DFT results

Task: estimate the r2SCAN+rVV10 result for MgS₇W₂(001) [C2, monoclinic].
Answer: ionization energy 6.88 eV

Q: What does HSE (33% exact exchange) defect calculations give for GaP, doped with 10^17 cm⁻³ Zn, grown at 900 °C with anion share 0?
A: The acceptor energy level is 0.0474 eV.